[r²SCAN] rhombohedral Sc8SiTe4Se3 (space group R-3m, #166): mean Bader charge (Sc) = 1.56 e, mean Bader charge (Si) = -2.22 e, mean Bader charge (Te) = -1.36 e, mean Bader charge (Se) = -1.61 e
[r²SCAN] orthorhombic La11Pd4Al9 (space group Cmmm, #65): mean Bader charge (La) = 1.18 e, mean Bader charge (Pd) = -1.46 e, mean Bader charge (Al) = -0.80 e